DFT results

BEEF-vdW run on In2Pt8CeLa [P-4m2] (remark: doubtful: it includes the strain energy of another functional's geometry) finished: energy of mixing from CePt4In and LaPt4In in the F-43m structure = 2.042 meV/atom
PBEsol run on SnPd8Pt2 [P-1], Sn_Pt^×, 33-atom cell, chemical potentials of the pure elements finished: defect formation energy = -1.9 eV
r2SCAN run on NbEuNaKO5 [P4/nmm], Sn_Nb, 1 of 4 replaced finished: net spin moment of the cell = 23 μB, largest spin moment on one atom = 6.030 μB
vdW-DF3-opt1 run on Ge3SiC [C2/m], V_Ge^× (next to 1 C), 30-atom cell, chemical potentials of the pure elements (remark: doubtful: it includes the strain energy of another functional's geometry) finished: defect formation energy = 1.3 eV
LDA run on Zr2Y2O7 (010) [C2/m], film thickness 9.4 Å finished: electron affinity = 2.5 eV
r2SCAN run on MgAuBiTe3 [P21/m], (100) surface, 8.4 Å film finished: surface energy = 0.1 J/m2
HSE06 run on Y2CsF7 [Cmmm], O_F (site 2 of 3), 1 of 21 replaced finished: calculated widest gap near the Fermi level = 4.070 eV, calculated gap between filled and empty levels = 3.705 eV, net spin moment of the cell = 1 μB, largest spin moment on one atom = 0.901 μB
MACE-MPA-0 (machine-learned potential) run on Pd6Ga8Al [R-3] finished: energy of formation = -0.6 eV/atom
SCAN run on hexagonal YH3O3 (0001) [P63/m], film thickness 8.7 Å finished: electron affinity = 1.2 eV
MACE-MPA-0 (machine-learned potential) run on ZrSi2O6 [C2/c] finished: volume = 13 Å³/atom
LDA run on ordered Hf0.5Zr1.5N (010) [Amm2], film thickness 3.8 Å finished: density of states within about 0.2 eV of the Fermi level = 0.845 states/eV per atom
PBEsol run on Zn3Hg2SeTe4 (11-20) [R3m], film thickness 4.4 Å finished: ionization energy = 5.3 eV
HSE06 run on CuAcF6 (11-20) [R-3m], film thickness 3.6 Å finished: calculated band gap = 3.6 eV
PBEsol run on SnLa [P21/m] finished: bulk modulus = 62 GPa
r2SCAN run on ordered CdS0.5Se0.5 [I-42d] finished: calculated widest gap near the Fermi level = 1.259 eV, calculated gap between filled and empty levels = 1.259 eV
PBEsol+D3(BJ) run on LiNa2PSe4 (100) [I-4], film thickness 14.2 Å finished: electron affinity = 4.0 eV
PBEsol run on Ni8ZrLaB2 [P6/mmm], Zn_Ni (12-fold site), 1 of 24 replaced finished: density of states within about 0.4 eV of the Fermi level = 0.622 states/eV per atom
PBEsol run on VNiSi [Pnma], (010) surface, 3.5 Å film finished: surface energy = 2.7 J/m2
BEEF-vdW run on MoNb8 [I4/mmm] finished: density of states within about 0.2 eV of the Fermi level = 1.372 states/eV per atom
AM05 run on ordered Mg0.5Hg0.5S [I-42d], Cl_S, 1 of 16 replaced (remark: doubtful: it includes the strain energy of another functional's geometry) finished: substitution energy = 0.3 eV
r²SCAN-L run on Fr2AgF6 [Fm-3m], neutral Cu interstitial, 36-atom cell (remark: doubtful: the run may have ended in a false, metastable or unconverged electronic or spin state) finished: spin polarisation near the Fermi level = -13.49 %, net spin moment of the cell = 0.950 μB, largest spin moment on one atom = 1.069 μB
HSE06 run on Sn2Ge4SeTe5 [P3m1], Sb substituting for Sn (3-fold site), 1 in 6 finished: calculated widest gap near the Fermi level = 0.215 eV, calculated gap between filled and empty levels = 0.000 eV
SevenNet-0 (machine-learned potential) run on ordered Hg0.5Zn0.5Te [I-42d] finished: volume = 33 Å³/atom
HSE06 run on Ba5Sr4Mg [P4/mmm], (101) surface, 17.2 Å film (remark: doubtful: it includes the strain energy of another functional's geometry) finished: surface energy = 0.4 J/m2